Calculated properties

Task: estimate the r2SCAN result for an O atom (bonded to 1 In and 2 Zn at 1.93 to 2.12 Å) in amorphous InGaZnO4 (defect-free, quenched sample 3) (remark: such values missed their lab check; a learned potential made the glass).
Answer: ¹⁷O quadrupolar coupling constant C_Q 4.27 MHz and ηQ 0.56